Simulation summary

With harmonic transition-state theory on rev-vdW-DF2, we obtain for the reaction RuO(Cp)* → Ru(Cp)* + O* on Ru(10-11) (remark: this method missed its lab check on barriers) a log10 of the rate constant of the forward reaction in s⁻¹ at 200 °C of 11.2, a log10 of the rate constant of the forward reaction in s⁻¹ at 300 °C of 11.5, a log10 of the rate constant of the forward reaction in s⁻¹ at 400 °C of 11.7 and a lg(k_rev/s⁻¹) at 300 °C, site-normalised, unit coverages of 6.4.
With harmonic transition-state theory on optB88-vdW//rev-vdW-DF2, we obtain for the elementary step CHCHO* + O* → CCHO* + OH* on Mo(321) (remark: the same calculation in rev-vdW-DF2 missed its lab check on barriers) a log10(kf/s⁻¹) at 200 °C, per site at unit coverages of 1.0, a log10(kf/s⁻¹) at 300 °C, per site at unit coverages of 3.0, a log10(kf/s⁻¹) at 400 °C, per site at unit coverages of 4.5 and a lg(k_rev/s⁻¹) at 300 °C, site-normalised, unit coverages of 4.4.
Calculations on the elementary step H2* → 2H* on Ir(111) with a Si precoverage of 16.5 × 10¹⁴ atoms/cm² (surface cell area 1.03 nm²) with harmonic transition-state theory on r2SCAN+rVV10//rev-vdW-DF2 (remark: the same calculation in rev-vdW-DF2 missed its lab check on clean surfaces' barriers; the surface itself rearranges; the layer has a lower arrangement that the search missed; the layer is metastable) yield a log10 of the rate constant of the forward reaction in s⁻¹ at 200 °C of 3.5, a log10 of the rate constant of the forward reaction in s⁻¹ at 300 °C of 4.5 and a log10 of the rate constant of the forward reaction in s⁻¹ at 400 °C of 5.3.
Calculations on *RhCl(PF3)2 → *Rh(PF3)2 + *Cl on NH*-precovered Rh(111), 3.8 NH* nm⁻² (surface cell area 1.57 nm²) with harmonic transition-state theory on RPBE//rev-vdW-DF2 (remark: it may split as it lands; may be too fast, as any rise to the separated fragments isn't counted) yield a log10 of the rate constant of the forward reaction in s⁻¹ at 200 °C of 9.4, a log10 of the rate constant of the forward reaction in s⁻¹ at 300 °C of 10.0 and a log10 of the rate constant of the forward reaction in s⁻¹ at 400 °C of 10.5.